crystal & symmetry & system & method & remark & result \\
\hline
silicon & - & Ir interstitial defect, charge -1, atom: Ir with 7 Si at 2.37 to 2.94 Å, part of the defect & HSE06 ΔSCF on r²SCAN geometries & such values missed their lab check, which had only other elements; one k-point can split like atoms by about 0.3 eV; the frozen core may make Ir's shifts too large & Ir 4f XPS chemical shift vs. Ir on the Si site (q = -1) -0.72 eV \\
monoclinic HfO2 & P21/c & interstitial Ir, charge +1, atom: Ir with 4 O at 2.05 to 2.06 Å and 2 Hf at 2.54 Å, part of the defect & HSE06 ΔSCF on r²SCAN geometries & such values missed their lab check, which had only other elements; the frozen core may make Ir's shifts too large & Ir 4f XPS chemical shift vs. Ir on the Hf site (q = -1) -1.14 eV \\